Calculated properties

HSE06 gives Al2 Li2 S1 Se3 [C2] an electron band mass of 0.40 m_0.
HSE06 predicts that As1 Au1 Sr1 [P63/mmc] has a theoretical ε(lowest unoccupied) − ε(highest occupied) of 0.040 eV.
MS-PBEl gives Hg substituting for Cd (next to 4 Se) in Cd3Zn2Se2Te3 [Cm] (1 in 9) (remark: doubtful: it includes the strain energy of another functional's geometry) a substitution energy of 0.81 eV.
HSE06+D3 gives a sheet of MgI2 [P3m1] (2 layers) an ionization energy of 7.07 eV.
SevenNet-l3i5 (machine-learned potential) gives platinum at the tantalum position (site 2 of 2) in Ir1 Ta1 [Pmma] (1 in 12) a substitution energy of -0.25 eV.
rVV10 predicts that a sheet of ZnAs2F12 [P-1] (1 layer) (remark: doubtful) has a directionally averaged hole effective mass (harmonic mean) of 5.777 m_0.
HISS gives the Ag1 In2 Sn2 (100) surface [I4mm] (13.0 Å film) (remark: doubtful: it includes the strain energy of another functional's geometry) a surface energy per unit area of 0.39 J/m².
r2SCAN predicts that a (10-10)-cut slab of Cu1 Rh3 Ti2 (about 7 Å thick ({211} on the underlying cubic axes), with Mn for the outermost Cu) has a total magnetic moment per atom of 0.30 Bohr magnetons per atom.
evGW0@PBEsol predicts that Al1 Ga1 In1 Sb3 [Cm] has a theoretical maximum gap around the Fermi energy of 0.904 eV and a theoretical ε(lowest unoccupied) − ε(highest occupied) of 0.904 eV.
r2SCAN+rVV10 predicts that the Co1 Ni3 Pt2 (010) surface [Cm] (7.9 Å film) has a total magnetic moment per atom of 0.90 Bohr magnetons per atom.
r2SCAN gives Ir1 Ru1 Sc2 [Fm-3m] an average volume per atom of 16.4 A^3/atom.
r2SCAN gives B substituting for C (site 1 of 2) in Mo2C [P-31m] (1 in 9) a substitution energy of 0.15 eV.
PET-MAD-S 1.6 (machine-learned potential) predicts that Ca1 Ge1 Pd1 [P21/c] has a Hill shear modulus of 28.72 GPa, a modulus of elasticity (Hill average) of 75.01 GPa, a Poisson's ratio (Hill) of 0.306, an isotropic aggregate VP of 4.168 km s⁻¹, a polycrystalline transverse sound velocity of 2.204 km s⁻¹ and an elastic Debye temperature θD of 267.9 K.
PBEsol gives a neutral vacant iridium site in Ir1 Ti1 V2 [F-43m] (32-atom cell) a mean density of states in a window of roughly ±0.4 eV centred on EF of 1.060 states/eV per atom, a spin polarisation of the electronic states near the Fermi level of -2.39 %, a net spin magnetic moment per cell of 1.386 μB and a largest local spin magnetic moment μ_spin of 0.888 μB.
r2SCAN+D3(BJ) gives the Al1 As5 B1 Ga3 (100) surface [Imm2] (7.7 Å film) an ionization energy of 4.98 eV.
r2SCAN gives the (010) surface of CuIn2Se3Cl [Cm] (4.1 Å film) an ionization energy of 5.46 eV.